According to PBE0-D3(BJ)//ωB97X-D3(BJ), H⁻ formation from gaseous SnH3F by electron-induced ion-pair dissociation, leaving SnH2F⁺ (remark: not checked against measurements) has a thermochemical threshold energy at 0 K of 10.56 eV.